First-principles data

Pb2CdSeS2 in C2/c; r2SCAN (remark: doubtful); ⟨ε$_∞$⟩ 12.37; n$_∞$ (orientational average) 3.517
YMg$_2$SbO$_6$ in R3, no. 146; SG4; ⟨ε$_∞$⟩ 3.793; n$_∞$ (orientational average) 1.948; extraordinary minus ordinary refractive index -0.026
Ba2ZnF6 in P-3m1, +1.5% uniaxial strain along [0001]; r2SCAN; ⟨ε$_∞$⟩ 2.568; n$_∞$ (orientational average) 1.603; extraordinary minus ordinary refractive index -0.003
SrSnO$_3$ in Cmcm, no. 63; r2SCAN; ⟨ε$_∞$⟩ 3.938; n$_∞$ (orientational average) 1.984